Formula; Symmetry; Functional; E_f [eV per atom]
UNpTiO6; Pc; r2SCAN meta-GGA; -3.55
Cs4Hf3Se14; C2/c; r2SCAN+rVV10; -1.20
Li2ZrGe2O7; P-1; r2SCAN meta-GGA; -2.40
NaInAl2S4; P4/mcc; r2SCAN+rVV10; -1.19